Computed values

O diffusion toward the bulk at the Ru(10-10) surface, initial state: most stable subsurface site down to 2.15 Å, final state: most stable site 2.15–4.3 Å deep, moving atom: the most weakly adsorbed of 10 O per cell (14.4 nm⁻²), others remain adsorbed by BEEF-vdW + harmonic transition-state theory on rescaled rev-vdW-DF2 geometries and vibrations (remark: not checked against measurements) => log10 k (k in s⁻¹) at 200 °C -9.3, log10 k (k in s⁻¹) at 300 °C -5.4, log10 k (k in s⁻¹) at 400 °C -2.7
HfO4Zr in No. 7, fluorine-for-oxygen substitution paired with an aluminum-for-hafnium substitution, polar orthorhombic phase, Hf and Zr in alternate (001) planes, charge -1, spin 1/2, on the O site with 2 Hf and 1 Zr at a mean 2.11 Å, about C1 symmetry, nucleus: Zr with 7 O at 2.04 to 2.30 Å, 3.55 Å from the atom with the most spin by HSE06 hybrid DFT (remark: hardly checked against measurements for such a metal; the orbital term is left out, and may be large; the isotropic part lacks core polarization) => ⁹¹Zr anisotropic hyperfine coupling constant b (A∥ = a + 2b) 0.58 MHz
single Ag impurity atom in a bond-switched amorphous SiO2 network at ordinary density, cell average, taking the minimum-energy configuration from each cell by r2SCAN meta-GGA (remark: not checked against measurements; the glass is a bond-switching model) => (0/+) level relative to the valence band maximum 4.19 eV, (-/0) level relative to the valence band maximum 4.69 eV
CdMg3Te4 in No. 215, germanium-for-tellurium substitution, ordered phase of the alloy, optimal growth conditions for incorporation, chemical potentials of 0 eV (Ge) and -1.03 eV (Te) relative to their elemental references by r2SCAN+rVV10 with HSE06 band edges (remark: an unsure finite-size correction; not checked against measurements) => defect formation energy at the valence band maximum (q = +4) 0.80 eV
ferroelectric o-phase (Pca21) Hf0.5Zr0.5O2 (111) layer between two grounded Ru (0001) contacts, 6 cation planes thick, ordered alloy, hcp Ru strained to fit the film, abrupt single-domain model, polarization counted from cubic fluorite, with Nb in place of the metal of the electrode's first plane at its top interface, polarized away from the top interface, at the interface that the polarization points away from by r2SCAN+rVV10 (remark: not checked against measurements) => number of contacts per unit area between film Hf and electrode Nb atoms 15.5 per nm², shortest Hf(film)–Nb(electrode) distance 3.08 Å, average Hf(film)–Nb(electrode) contact distance 3.36 Å
wurtzite GaN, tungsten interstitial defect, charge +1, spin 1/2, about Cs symmetry, nucleus: N with 3 Ga at 1.96 to 2.00 Å and 1 W at 2.15 Å, 2.15 Å from the atom with the most spin, mean of 2 alike by r2SCAN on HSE06 geometries => C_Q(¹⁴N) -0.87 MHz, N↑ − N↓ in the atom's Voronoi cell 0.069 electrons
ferroelectric orthorhombic HfO2, nitrogen-for-oxygen substitution, O sublattice position coordinated by 3 Hf atoms, mean separation 2.10 Å, total spin magnetization 1 μB (charge state +2), 0 μB (charge state +1), metastable state of the +2 defect by HISS + one-dimensional multiphonon theory with HSE06 coupling (remark: other routes probably dominate; such values missed their lab check badly, and real capture can be far faster) => hole capture cross-section σ_p at 300 K via direct multiphonon emission, defect charge q = +1 before capture 2.3e-19 cm²
an O vacancy near the interface of SiO2 on Si0.75Ge0.25(001) strained to Si, 0.1 Å into the amorphous SiO2 from interface 1, total charge +1, reaction: Si-H-Si → Si-Si + H on a nearby anion by r2SCAN + harmonic transition-state theory (remark: one path at one site in one model; more than one step, with one saddle converged; only H's modes are counted; no tunnelling; not checked against measurements) => k_f,H/k_f,D at 125 °C 2.4, k_f,H/k_f,D at 400 °C 1.8, hydrogen/deuterium rate ratio of the back reaction at 125 °C 4.9, hydrogen/deuterium rate ratio of the back reaction at 400 °C 2.6